First-principles data

Compound & Space group & Method & Rh spin moment [μ_B] & Mn spin moment [μ_B] \\
\hline
Heusler Rh2MnSn & Fm-3m & HSEsol & 0.49 & 4.18 \\